Computed values

## orthorhombic TiV$_{2}$NbO$_{8}$ (space group #65)
RPBE results
remark: doubtful: it includes the strain energy of another functional's geometry
heat of formation: -2.43 eV/atom